DFT results

ωB97M-V//r2SCAN+rVV10 run on amorphous SiO2 surface bearing 4.1 OH per square nanometre, etch step (*O)3Si(OH) + HF(g) + HF(g) → (*O)2SiF(OH) + *OH + HF(g) (HF breaking the Si-O back bond, with a second HF as the proton's relay), initial d(Si–O) = 1.59, 1.61, 1.64, 1.65 Å at one Si site, 1.45 nm² supercell (remark: r2SCAN+rVV10 missed its lab check on barriers; one patch of a glass that a learned potential made; one site of one small amorphous model; the saddle covers only part of the step; the surface is metastable, as it has a lower form) finished: activation barrier (from the adsorbed state) = 1.16 eV, transition-state energy (relative to the separated reactants) = 0.03 eV, reverse barrier (from the adsorbed products) = 0.49 eV